At the r2SCAN on HSE06 geometries level, Hf on Mg's site in MgO (Fm-3m) (charge 0, spin 1, about C2h symmetry, nucleus: Mg with 6 O at 2.07 to 2.11 Å, 3.05 Å from the atom with the most spin, mean of 2 alike) (remark: the sign means little, as η is near 1) shows a quadrupole coupling eQVzz/h of ²⁵Mg of -2.40 MHz. At the DD-PBE0 on HSE06 geometries level, a pair made of a substitutional Mg impurity at the Si site and a substitutional vanadium impurity at the Si site in 4H-silicon carbide (4H polytype, charge 0, spin 1/2, on the hexagonal site of Si and the quasi-cubic site of Si, about C1 symmetry, nucleus: Mg with 4 C at 2.06 to 2.16 Å, part of the defect, 2.16 Å from the atom with the most spin) shows a quadrupole coupling eQVzz/h of ²⁵Mg of -12.2 MHz and a net spin on the atom (in its Voronoi cell) of 0.048 electrons. According to HSE06, a pair made of a substitutional Mg impurity at the In site and a substitutional Zr impurity at the In site in c-indium(III) oxide (charge +1, spin 1/2, on the In site with 6 O at a mean 2.18 Å and the In site with 6 O at a mean 2.19 Å, about C1 symmetry, nucleus: Mg with 6 O at 2.12 to 2.20 Å, part of the defect, 2.19 Å from the atom with the most spin) has a quadrupole coupling eQVzz/h of ²⁵Mg of 6.19 MHz, a field-gradient asymmetry η of 0.18, a net spin on the atom (in its Voronoi cell) of -0.005 electrons, a net s spin on the atom (in its PAW sphere) of -0.001 electrons and a net p spin on the atom (in its PAW sphere) of -0.001 electrons. At the PBEsol on HSE06 geometries level, a pair made of a substitutional Mg impurity at the Zr site and a substitutional Ti impurity at the Zr site in monoclinic zirconium dioxide (P2<sub>1</sub>/c) (charge -1, spin 1/2, about C1 symmetry, nucleus: Mg with 6 O at 2.10 to 2.27 Å, part of the defect, 2.17 Å from the atom with the most spin) (remark: this charge is never the stable one) shows a quadrupole coupling eQVzz/h of ²⁵Mg of -5.34 MHz and a net spin on the atom (in its Voronoi cell) of -0.003 electrons. According to HSE06, a pair made of a substitutional Mg impurity at the Ga site and a substitutional Mg impurity at the Ga site in β-gallium(III) oxide (C2/m) (charge +1, spin 3/2, on the Ga site with 6 O at a mean 2.00 Å and the Ga site with 6 O at a mean 2.00 Å, about C1 symmetry, nucleus: Mg with 6 O at 2.01 to 2.15 Å, part of the defect, 3.58 Å from the atom with the most spin) has a quadrupole coupling eQVzz/h of ²⁵Mg of -4.74 MHz, a field-gradient asymmetry η of 0.54, a net spin on the atom (in its Voronoi cell) of -0.003 electrons, a net s spin on the atom (in its PAW sphere) of -0.001 electrons and a net p spin on the atom (in its PAW sphere) of -0.001 electrons. At the HSE06 level, a pair made of a substitutional La impurity at the Hf site and a substitutional Mg impurity at the Hf site in hafnia (Pca2<sub>1</sub>) (charge 0, spin 1/2, about C1 symmetry, nucleus: Mg with 7 O at 2.00 to 2.46 Å, part of the defect, 2.46 Å from the atom with the most spin) (remark: the electron may be partly the host's own) shows a quadrupole coupling eQVzz/h of ²⁵Mg of 9.37 MHz, a field-gradient asymmetry η of 0.53 and a net spin on the atom (in its Voronoi cell) of -0.001 electrons. According to DD-PBE0 on HSE06 geometries, a pair made of a substitutional Mg impurity at the Al site and an Al monovacancy in wurtzite aluminum nitride (P6<sub>3</sub>mc) (charge 0, spin 1, about Cs symmetry, nucleus: Mg with 4 N at 2.01 to 2.06 Å, part of the defect, 3.11 Å from the atom with the most spin) (remark: the ground state is unsure; may be spin-contaminated) has a quadrupole coupling eQVzz/h of ²⁵Mg of 5.64 MHz and a net spin on the atom (in its Voronoi cell) of -0.002 electrons. According to r2SCAN on HSE06 geometries, a pair made of a substitutional C impurity at the Al site and a substitutional Mg impurity at the Al site in alpha-aluminum oxide (R-3c) (charge +1, spin 1/2, about C1 symmetry, nucleus: Mg with 6 O at 1.94 to 2.27 Å, part of the defect, 1.96 Å from the atom with the most spin) has a quadrupole coupling eQVzz/h of ²⁵Mg of 7.95 MHz and a net spin on the atom (in its Voronoi cell) of -0.002 electrons.